Calculated properties

1. NbAgCo3Ni (R3m): PBEsol energy of mixing from NbAgCo4 and NbAgNi4 in the F-43m structure 6.085 meV/atom, Poisson's ratio (Hill average) 0.297, longitudinal speed of sound in a polycrystal 6.007 km/s, transverse speed of sound in a polycrystal 3.229 km/s, elastic Debye temperature 466.1 K
2. NbAgCo2Ni2 (Imm2): LDA (remark: doubtful) energy of mixing from NbAgCo4 and NbAgNi4 in the F-43m structure 8.817 meV/atom